Calculated properties

Crystal & Space group & Case & Method & Remark & Result \\
\hline
CdBe3S2Te2 & Pm & - & PET-MAD-S 1.6 (machine-learned potential) & - & bulk modulus B_0 62 GPa \\
ZrTi2Se6 & P-3m1 & - & HSE12s & doubtful & calculated E_g (direct) 0.869 eV \\
SnCuP & P-62m & - & r2SCAN & - & V/N 18 A^3/atom \\
nitrosyl fluoride & P212121 & - & PET-OMat-S+D3(BJ) (machine-learned potential) & without LO-TO splitting & highest Γ-point phonon frequency 2004 cm-1 \\
ordered Rb0.75K0.25CuO & Imm2 & - & PBEsol & - & aggregate shear-wave velocity V_S 1.453 km s⁻¹; Debye temperature derived from elastic moduli 172.2 K \\
SrCuTeF & P4/nmm & ε_[100] = -1.2%, uniaxial & r2SCAN+SOC & - & E(ε) − E(0) 0.826 meV atom⁻¹; longitudinal stress in uniaxial tension (+) or compression (−) -1.071 GPa \\
AgTaCu2 & P-6m2 & - & optB88-vdW & - & calculated band gap 0.0 eV \\
MoCr8 & I4/mmm & - & PBEsol & - & average DOS within approximately ±0.2 eV of the Fermi level 0.687 states/eV per atom; shear modulus (VRH average) 128.0 GPa; modulus of elasticity (Hill average) 333.0 GPa; stiffness matrix element C11 514.2 GPa; stiffness matrix element C12 159.2 GPa; stiffness matrix element C13 161.2 GPa \\
LaAgOSe & P4/nmm & ε_[001] = -1%, uniaxial & r2SCAN & without LO-TO splitting & highest Γ-point phonon frequency 435 cm-1 \\
NiAs-type scandium monotelluride & - & ε_biax = -2% in the (11-20) plane & PBEsol & - & calculated band gap 0.0 eV \\
MoIr7 & Fm-3m & - & BEEF-vdW & - & formation energy per atom -0.1 eV per atom \\
Mg6HfO8 & Fm-3m & - & MACE-MPA-0 (machine-learned potential) & without LO-TO splitting & highest Γ-point phonon frequency 663 cm-1 \\